DFT results

corundum (Al2O3), Ge–C complex (GeAl–CO), q = +1, S = 1, approximate C1 symmetry by PBEsol on HSE06 geometries -> net spin on all the Al atoms 0.17 electrons, net spin on all the C atoms 1.34 electrons, net spin on all the Ge atoms 0.01 electrons, net spin on all the O atoms 0.48 electrons
AlN, Li–Ca complex (LiAl–CaAl), charge state 0, total spin 1/2, approximate point group C1 by HSE06 -> net spin on all the Al atoms 0.04 electrons, net spin on all the Ca atoms 0.01 electrons, net spin on all the Li atoms 0.05 electrons, net spin on all the N atoms 0.90 electrons